Computed values

SiC (F4̄3m), biaxial tension, ε_xx = ε_yy, σ_zz = 0, z ⊥ (111)
functional: r2SCAN
separation of the silicon–carbon neighbours most extended by the load when biaxially strained by 10%: 2.044 Å
separation of the silicon–carbon neighbours most extended by the load when biaxially strained by 12%: 2.077 Å
separation of the silicon–carbon neighbours most extended by the load when biaxially strained by 14%: 2.111 Å
separation of the silicon–carbon neighbours most extended by the load when biaxially strained by 16%: 2.145 Å
separation of the silicon–carbon neighbours most extended by the load when biaxially strained by 18%: 2.179 Å
separation of the silicon–carbon neighbours most extended by the load when biaxially strained by 20%: 2.213 Å